Simulation summary

Within r2SCAN+rVV10, the reaction Ta-O + HCl → Ta-Cl + H-O of one molecule with one Ta-O bond in vitreous Ta2O5 (reactant geometry, molecule beside one Ta–O bond (2.01 Å) picked for low saddle-point energy, attacked Ta bound to 5 O, leaving O shared by 3 Ta, angles of 100° and 141° with this bond) (remark: a learned potential made the glass) is found to have a d(Ta–O) between the attacked and leaving atoms of 2.01 Å, a separation between the Ta under attack and the incoming molecule's Cl of 3.04 Å, a d(Cl_molecule–H_transferred) of 1.30 Å and a distance of the transferred hydrogen atom from the leaving oxygen atom of 2.38 Å.